Calculated properties

Crystal; Symmetry; Method; Remark; Formation energy referenced to the Fm3̄m phases of PbTe and PbSe [meV per atom]
tetragonal ordered PbTe₀.₅Se₀.₅; P4/mmm; revPBE; doubtful: it includes the strain energy of another functional's geometry; 30.27